Calculated properties

Formula	Space group	Case	Functional	Result
chalcopyrite copper aluminium ditelluride	-	substitutional germanium on the aluminum site, 1-in-8 replacement	r²SCAN	lattice constant a 6.060 Å; lattice constant c 12.04 Å; mean distance from the doped site to its 4 nearest neighbours 2.760 Å; change in volume per atom 0.872 %
As3In7P4	P1	substitutional antimony on the phosphorus site (site 4 of 4), 1-in-8 replacement	r²SCAN	lattice constant a 4.273 Å; lattice constant b 9.537 Å; lattice constant c 10.45 Å; mean distance from the doped site to its 4 nearest neighbours 2.771 Å; change in volume per atom 2.288 %
Cu2PtC6N8H6	P-3m1	-	r2SCAN+D3(BJ)	lattice constant a 7.721 Å; lattice constant c 5.735 Å
Pt3Se4	R-3m	Cl substituting for Se (site 2 of 2), 1 in 16	r2SCAN+rVV10	lattice constant a 3.735 Å; lattice constant c 34.84 Å; mean distance from the doped site to its 3 nearest neighbours 2.506 Å; change in volume per atom 0.261 %